We ran DFT-r2SCAN on V4MnFe3 [P4/mmm] and found that its density is 7.14 g/cm3, its energy above the convex hull of competing phases is 24 meV/atom, its cohesive energy is 4.60 eV atom⁻¹ and its total density of states (TDOS) at EF is 0.43 per eV per atom.

When Ti2MnN [P63/mmc] is calculated with DFT-r2SCAN, the highest magnetic moment on any atom is 3.86 μ_B, the saturation magnetisation μ_0M_s is 0.00 T, the absolute spin polarisation at the Fermi level is 0.00 % and the energetic preference for ferromagnetism over the lowest-lying alternative ordering is -51 meV per magnetic atom.